r²SCAN run on hexagonal Ta3Pd2S6 [P63/mmc, No. 194] finished: net magnetic moment = 0.00 μB per atom
r²SCAN run on triclinic Lu3Nb2WO12 [P-1, No. 2] finished: net magnetic moment = 0.00 μB per atom